Simulation summary

At the LAK on r2SCAN geometries level, a Ga atom (neighbours O at 1.82, 1.83, 1.88 and 1.89 Å; nearest metal Zn at 2.85 Å; 3.8 Å from the defect) at interstitial H (charge +1; as a hydroxyl; nearest metals Ga at 2.3 Å, Zn at 2.6 Å, Zn at 2.6 Å, Ga at 3.0 Å and Zn at 3.3 Å) in non-crystalline Ga-Zn oxide of metal composition Ga:Zn = 2:1 (remark: such values missed their lab check; a learned potential made the glass) shows a ⁷¹Ga quadrupole coupling constant (C_Q) of 14.6 MHz and a η_Q of 0.80. At the HSE06 on r2SCAN geometries level, a Ga atom (bonded to 5 O; 2.34 Å from the defect) at interstitial H (charge +1; as a hydroxyl; nearest metals Ga at 2.3 Å, Ga at 2.5 Å, Ga at 2.7 Å, In at 2.9 Å and In at 3.1 Å) in non-crystalline In-Ga oxide of metal composition In:Ga = 1:5 (remark: such values missed their lab check; a learned potential made the glass) shows a ⁷¹Ga quadrupole coupling constant (C_Q) of -12.0 MHz. At the DFT (r2SCAN) level, a Ga atom (bonded to 5 O; 3.86 Å from the defect) at interstitial H (charge -1; as H on metal; nearest metals Ga at 1.6 Å, Zn at 2.0 Å, Ga at 3.1 Å, Zn at 3.1 Å and Zn at 3.2 Å) in non-crystalline Ga-Zn oxide of metal composition Ga:Zn = 5:1 (remark: such values missed their lab check; a learned potential made the glass; usually not the lowest form at this charge; includes a lasting rearrangement of the glass) shows a ⁷¹Ga quadrupole coupling constant (C_Q) of 12.1 MHz and a η_Q of 0.63. At the DFT (r2SCAN) level, a Ga atom (with a share of the trapped electrons; neighbours O at 1.88, 1.95 and 1.95 Å; nearest metal In at 3.01 Å; 1.35 Å from the defect) at an O vacancy (charge 0; the missing O was bonded to 1 In and 2 Ga; nearest metals Ga at 1.3 Å, In at 1.9 Å, Ga at 2.0 Å, Zn at 3.3 Å and Ga at 3.4 Å) in amorphous indium gallium zinc oxide with an atomic ratio of In:Ga:Zn = 1:4:1 (remark: such values missed their lab check; a learned potential made the glass; the sign means little, as η is near 1) shows a ⁷¹Ga quadrupole coupling constant (C_Q) of -17.1 MHz and a η_Q of 1. At the LAK on r2SCAN geometries level, a Ga atom (bonded to 4 O; 3.05 Å from the defect) at an O vacancy holding one H (charge -1; as H on metal; the missing O was bonded to 3 Ga; nearest metals Ga at 1.9 Å, Ga at 2.0 Å, Ga at 2.2 Å, Ga at 3.0 Å and Ga at 3.2 Å) in amorphous-phase Ga2O3 (remark: such values missed their lab check; a learned potential made the glass; metals trap two of the electrons) shows a ⁷¹Ga quadrupole coupling constant (C_Q) of -19.8 MHz. At the LAK on r2SCAN geometries level, a Ga atom (bonded to 5 O; 3.85 Å from the defect) at an O vacancy (charge 0; the missing O was bonded to 3 In and 1 Ga; nearest metals In at 1.7 Å, Ga at 2.1 Å, In at 2.3 Å, In at 2.4 Å and Ga at 3.0 Å) in amorphous In-Ga oxide (In:Ga = 1:2) (remark: such values missed their lab check; a learned potential made the glass) shows a ⁷¹Ga quadrupole coupling constant (C_Q) of 16.8 MHz. According to HSE06 on r2SCAN geometries, a Ga atom (bonded to 4 O; 3.26 Å from the defect) at an O vacancy (charge +2; the missing O was bonded to 2 Ga and 1 Zn; nearest metals Zn at 1.6 Å, Ga at 2.2 Å, Ga at 2.6 Å, Zn at 3.2 Å and Ga at 3.3 Å) in non-crystalline Ga-Zn oxide of metal composition Ga:Zn = 1:1 (remark: such values missed their lab check; a learned potential made the glass; includes a lasting rearrangement of the glass) has a ⁷¹Ga quadrupole coupling constant (C_Q) of 23.4 MHz.